With rev-vdW-DF2, we obtain for PtRh₂Zr₂Y (I4/mmm) (remark: doubtful: it includes the strain energy of another functional's geometry) an energy relative to the composition-weighted average of YZr₂Rh₃ and YZr₂Pt₃ in their P4/mmm forms of -2.785 meV/atom.
With PET-MAD-S 1.6 (machine-learned potential), we obtain for RhPt₅Zr₄Y₂ (I4/mmm) (remark: doubtful: the cell and its end members may not have kept one structure) an energy relative to the composition-weighted average of YZr₂Rh₃ and YZr₂Pt₃ in their P4/mmm forms of -11.34 meV/atom.